{"compound": "hexagonal ZrN", "space_group": "P63/mmc, no. 194", "method": "DFT (LDA)", "near-Fermi-level density of states (DOS, window half-width ≈ 0.4 eV) [states/eV per atom]": 0.281}
{"compound": "cubic Sr2TiNbO6", "space_group": "Fm-3m, no. 225", "method": "DFT-PBEsol", "near-Fermi-level density of states (DOS, window half-width ≈ 0.4 eV) [states/eV per atom]": 0.201}
{"compound": "trigonal MoN", "space_group": "P31c, no. 159", "method": "DFT-PBE", "near-Fermi-level density of states (DOS, window half-width ≈ 0.4 eV) [states/eV per atom]": 0.394}
{"compound": "tetragonal LuAsS4", "space_group": "I41/amd, no. 141", "method": "DFT-PBEsol", "near-Fermi-level density of states (DOS, window half-width ≈ 0.4 eV) [states/eV per atom]": 0.105}
{"compound": "PtNi3Al4", "space_group": "R3", "system": "Ga substituting for Al (next to 6 Al, 6 Ni and 1 Pt), 25% Ga", "method": "DFT-PBEsol", "near-Fermi-level density of states (DOS, window half-width ≈ 0.4 eV) [states/eV per atom]": 0.267}
{"compound": "MoIr3", "space_group": "Pm-3m", "method": "DFT-PBEsol", "near-Fermi-level density of states (DOS, window half-width ≈ 0.4 eV) [states/eV per atom]": 0.769}
{"compound": "monoclinic Ti3IrSi4", "space_group": "Pm, no. 6", "method": "optB86b-vdW", "near-Fermi-level density of states (DOS, window half-width ≈ 0.4 eV) [states/eV per atom]": 0.571}
{"compound": "rhombohedral GaAlPSb", "space_group": "R3m, no. 160", "system": "neutral Ga-site vacancy (V_Ga), under -2.25% of biaxial strain in the (0001) plane (on the ordered crystal's own axes), 28-atom cell", "method": "DFT-r2SCAN", "near-Fermi-level density of states (DOS, window half-width ≈ 0.4 eV) [states/eV per atom]": 0.236}
{"compound": "tetragonal Cs2TaCl6", "space_group": "I4/mmm, no. 139", "method": "DFT-PBE", "remark": "doubtful: the average over energy may be far from the value at the Fermi level itself, and can even change the other way", "near-Fermi-level density of states (DOS, window half-width ≈ 0.4 eV) [states/eV per atom]": 0.564}
{"compound": "Mg", "space_group": "Fm-3m", "system": "neutral Mg interstitial, 27-atom cell", "method": "DFT-PBE", "near-Fermi-level density of states (DOS, window half-width ≈ 0.4 eV) [states/eV per atom]": 0.413}
{"compound": "hexagonal VNbSe4", "space_group": "P-6m2, no. 187", "method": "PBE+D3(BJ)", "near-Fermi-level density of states (DOS, window half-width ≈ 0.4 eV) [states/eV per atom]": 0.596, "spin polarization near the Fermi level [%]": -14.15, "largest atomic spin magnetic moment [μ_B]": 0.825}
{"compound": "rhombohedral Fe3Co3Si2", "space_group": "R3m, no. 160", "system": "As-on-Si substitution (As_Si) (next to 5 Co and 3 Fe), 12.5% As", "method": "DFT-PBE", "remark": "doubtful", "near-Fermi-level density of states (DOS, window half-width ≈ 0.4 eV) [states/eV per atom]": 0.528, "spin polarization near the Fermi level [%]": -17.20}